compound & system & method & remark & log10 of the rate constant of the reaction from the adsorbed state in s⁻¹ (250 °C) \\
\hline
a-Si$_3$N$_4$ with an areal density of 4.3 per nm² for NH$_2$ and 4.3 per nm² for NH & reaction N-H* + Hf(MeCp)2Me(OMe) → N-Hf(MeCp)2Me* + MeOH (Hf(MeCp)2Me(OMe) = methoxo(methyl)bis(methylcyclopentadienyl)hafnium) at a full inhibitor layer of acetic acid (bound by AcOH + NH2* → C2H3O2* + NH3; 4.3 per nm²), less one molecule per cell,, 1.16 nm² cell, gas at 10 Pa & transition-state theory on rev-vdW-DF2//r²SCAN+rVV10 & not checked against measurements; a spectator ligand has slipped on or left its metal; its edge-sharing tetrahedra may be unusually reactive; one patch of a glass that a learned potential made; the slab has a lower form; with estimated vibrations & -13.9 \\
(101) face of α-cristobalite (SiO$_2$) bearing 4.9 OCH$_3$ groups per square nanometer & reaction aniline → C6H6N(CH3)* + H* (in which the surface's O-C bond parts, with what it took from the surface in brackets), 1.63 nm² cell, gas at 10 Pa & transition-state theory on rev-vdW-DF2//r²SCAN+rVV10 & this method missed its lab check on sticking probabilities; with estimated vibrations & -13.9 \\
a-HfO$_2$ (6.7 OH/nm²) after dissociative adsorption of MoOCl$_4$ into MoOCl$_3$* and Cl* & reaction MoOCl3* + H2 → MoHCl3(OH)* (with further changes of bonds), 1.19 nm² cell, gas at 10 Pa & transition-state theory on ωB97M-V//r²SCAN+rVV10 & not checked against measurements; one patch of a glass that a learned potential made; other bonds change too; the precursor's own reaction is doubtful; the reference surface relaxed to a lower form; with estimated vibrations & -10.3 \\